First-principles data

Compound; Symmetry; Functional; Compression modulus [GPa]
C13H15N3O2; P-1, triclinic; r2SCAN+rVV10; 15